HSE gives monoclinic TbTiO3Cl [C2/m] (remark: 4f levels left out) a calculated minimum vertical gap between the valence and conduction bands of 4.97 eV. HSE gives orthorhombic Sn2SeS [Pmc21] a calculated minimum vertical gap between the valence and conduction bands of 1.38 eV and a calculated electronic band gap Eg with SOC included of 0.86 eV.